DFT results

When the oxidation by aqueous H₂SO₅ of the Si–Si bond in silicon modeled as a Si(SiH₃)₂F–SiH₃ cluster (nonconcerted oxidation, 3 additional explicit H₂O, 1 M preformed etchant complex) is calculated with ωB97M-V/SMD//B3LYP-D4 (remark: this method missed its lab check; the vibrations don't confirm a saddle), the electronic energy of the first transition state relative to the separated reactants (Si-O forms and H transfer) is 25.2 kJ/mol.
When Si-H bond scission in SiF₃-H by OH⁻ with N(CH₃)₄⁺ in water (associative reaction path, 1 M etchant as a preformed complex, 3 added explicit waters) is calculated with ωB97M-V/SMD//B3LYP-D4 (remark: this method missed its lab check; no saddle was found, so a constrained structure stands in for it), the electronic energy of the first transition state relative to the separated reactants (Si-O forms) is -21.5 kJ/mol.
When the Si-Si bond-breaking attack of OH⁻(aq) on the SiF₃-SiH₂SiH₃ cluster model of silicon (microsolvated by 3 extra waters, 1 mol/L etchant, associative route) is calculated with ωB97M-V/SMD//B3LYP-D4 (remark: this method missed its lab check; no saddle was found, so a constrained structure stands in for it), the electronic energy of the first transition state relative to the separated reactants (Si-O forms) is -24.0 kJ/mol.
We ran ωB97M-V/SMD//B3LYP-D4 on Si–Si bond cleavage in the SiGe cluster model SiF₃-Si(SiH₃)₂GeH₃ by HF₂⁻ in aqueous solution (microsolvated by 3 extra waters, 1 mol/L etchant, associative route) (remark: this method missed its lab check; no saddle was found, so a constrained structure stands in for it) and found that its electronic energy of the first transition state relative to the separated reactants (Si-F forms) is -38.1 kJ/mol.
When HCl etching of the Sn-O bond of the Sn(OH)₃-OGa(OH)₂(H₂O) cluster (model of an In, Ga, Zn or Sn oxide, e.g. IGZO or ITO) in water (extra explicit H2O: 3, etchant: 1 mol/L, preassociated, pathway: metal binds incoming ligand first) is calculated with ωB97M-V/SMD//B3LYP-D4 (remark: this method missed its lab check; includes the metal's uptake of water; the metal may hold too few waters; forms with a further bridge, which can be much lower, were left out), the electronic energy of the first transition state relative to the separated reactants (Sn-Cl forms) is -138.2 kJ/mol, the electronic energy of the intermediate relative to the separated reactants (with the bond whole and a new group other than water on the metal) is -192.2 kJ/mol and the electronic energy of the second transition state relative to the separated reactants (Sn-O breaks) is -141.2 kJ/mol.
When the aqueous scission of the niobium–oxygen bond in NbO(OH)₂-ONbO(OH)₂ (a molecular model for Nb₂O₅) by HF in the presence of H₃O⁺ (extra explicit H2O: 3, etchant: 1 mol/L, preassociated, pathway: metal binds incoming ligand first) is calculated with ωB97M-V/SMD//B3LYP-D4 (remark: this method missed its lab check; includes the metal's uptake of water; the metal may hold too few waters; forms with a further bridge, which can be much lower, were left out), the electronic energy of the first transition state relative to the separated reactants (Nb-F forms and H transfer) is -122.9 kJ/mol.